Computed values

1. intermetallic Ta3CuPd (space group Fmm2, orthorhombic): PET-MAD-S 1.6 (machine-learned potential) mixing energy relative to Ta3Pd2 and Ta3Cu2 in the I4/mmm structure -28.28 meV/atom